First-principles data

We ran MS-B86bl on PuRh3 (space group Pm-3m) (+3% biaxial strain in the (110) plane) and found that its density of states within about 0.2 eV of the Fermi level is 4.420 states/eV per atom, its mean Fermi velocity is 0.946 10⁵ m/s, its energy relative to the unstrained cell is 30.15 meV/atom and its mean in-plane stress, positive in tension is 10.10 GPa.
When Hf3ZrO2Te2 (space group P3m1) (on the lattice of Hf3ZrC2Te2) is calculated with DFT (PBEsol), the density of states within about 0.2 eV of the Fermi level is 0.550 states/eV per atom, the shear modulus (Hill average) is 49.86 GPa, the Young's modulus (Hill average) is 132.5 GPa, the elastic constant C11 is 183.8 GPa, the elastic constant C12 is 94.45 GPa and the elastic constant C13 is 92.57 GPa.